First-principles data

formula  system  method  remark  Cl binding energy at fixed charge state q = +1 (free-atom reference, positive = bound) [eV]  chlorine binding energy (positive when bound, relative to the free atom) for EF at the bottom of the conduction band of amorphous InGaZnO₄ [eV]
V_O with added Cl near the a-SiO₂/a-InGaZnO₄ interface  1.3 Å from interface 1 on the amorphous InGaZnO₄ side  HISS  one site in one model; not checked against measurements  4.13  3.25